Computed values

| crystal | space group | method | remark | result |
|---|---|---|---|---|
| W3Tc gate on ZrO2 | - | r2SCAN | a learned potential made the glass | vacuum work function of the separated metal slab 4.24 eV; work of separation W_sep without relaxation 2.97 J/m2 |
| Ge1 Ni1 O6 Te1 | P42nm | r2SCAN+U | - | bulk modulus K 212 GPa |
| Mg1 O4 Sc2 | Pnma | r2SCAN | - | ρ_calc 3.64 g/cm^3; formation energy with respect to competing phases 127 meV atom⁻¹; crystal binding energy relative to isolated atoms 6.50 eV atom⁻¹ |
| film of ε-GaSe(0001) on K2Se3(110) | - | r2SCAN+rVV10 | - | interface separation energy 0.212 J/m2; minimum interfacial distance 3.29 Å; dipole potential step across the interface 0.218 eV |